Computed values

Q: What does PBEsol give for VRhSb (F$\bar{4}$3m)?
A: The formation energy is -0.3 eV atom⁻¹.